Calculated properties

When PtSr2 (Fm-3m, No. 225) is calculated with DFT (r2SCAN), the unscreened plasma frequency is 1.49 eV, the rms electron group velocity at EF is 5.35 ×10⁵ m/s and the figure of merit ρ0λ is 122 ×10⁻¹⁶ Ω m². When Zr2VS4 (C2/m) is calculated with DFT (r2SCAN), the elastic shear modulus is 54.6 GPa, the Young modulus is 135 GPa, the ν is 0.23, the D_calc is 4.50 g/cc, the K is 83.8 GPa and the universal elastic anisotropy index is 0.43.